With r2SCAN, we obtain for the Sn_Fe defect in monoclinic LiFeW₂O₈ (lithium iron tungsten oxide) [C2/c, No. 15] (substitution level 1/4) (remark: not the ground state; doubtful: two programs disagree under PBEsol) a ΔE_sub of -0.27 eV. With HSE06, we obtain for a (100) slab of tetragonal CaPd₄In₂ intermetallic [P4₂/mnm, No. 136] (3.9 Å thin film) a work function φ of 4.08 eV. With r2SCAN, we obtain for a (100) slab of tetragonal YIrPtSi₂ (yttrium iridium platinum silicide) [P4/nmm, No. 129] (8.2 Å thin film) a work function φ of 4.44 eV. Calculations on the Zn_Cd defect (site 2 of 2) in orthorhombic Cd₃HgTe₄ (cadmium mercury telluride) [Pmm2, No. 25] (substitution level 1/12) with r²SCANh yield a calculated largest spacing between adjacent energy levels near the Fermi level of 1.262 eV and a calculated HOMO-LUMO gap of 1.262 eV. Experiment gives Cd0.75Hg0.25Te (alloy, F-43m) an optical gap of 1.03 eV (film, electrodeposited, annealed at 300 C, optical absorption). With HSE06, we obtain for the Se_Te defect in rhombohedral Na₂SiTeO₆ [R3, No. 146] (substitution level 1/4) a lattice parameter a of 4.926 Å, a lattice constant c of 15.99 Å, an average nearest-neighbor distance at the 6-coordinate dopant site of 1.801 Å and a relative change in mean atomic volume of -1.923 %. Calculations on tetragonal Sn₂HgS₃ (tin mercury sulfide) [I4/mmm, No. 139] with PBEsol yield a K0 of 65 GPa. With PBEsol, we obtain for orthorhombic Mg₅Zr₃Ta intermetallic [Imm2, No. 44] an E_form of 0.07 eV atom⁻¹. With TM, we obtain for orthorhombic CrMnFeNi₅ intermetallic [Immm, No. 71] (remark: doubtful) a density of states N(E) averaged over approximately EF ± 0.4 eV of 0.721 states/eV per atom, a spin polarization near the Fermi level of -36.99 % and a maximum local spin moment of 3.044 Bohr magnetons. With vdW-DF2, we obtain for the neutral Teᵢ defect in rhombohedral Sn₃Te₄ (tin telluride) [R3̄m, No. 166] (28-atom host supercell, Sn-rich regime) (remark: doubtful) a formation enthalpy of 0.61 eV. Calculations on a (112̄0) slab of rhombohedral Rb₄BeP₂ (rubidium beryllium phosphide) [R3̄m, No. 166] (11.5 Å thin film) with HSE06 yield an electron affinity χ of 1.63 eV. With r²SCAN+D3(BJ)-ATM, we obtain for C substituting for N (site 1 of 9) in BiN9 [P-1] (1 in 36) a ΔE_sub of 2.17 eV. With r²SCAN+SOC, we obtain for monoclinic HfZr₅Al₆ intermetallic [C2/m, No. 12] (middle pair) a density of states N(E) averaged over approximately EF ± 0.4 eV of 0.686 states/eV per atom.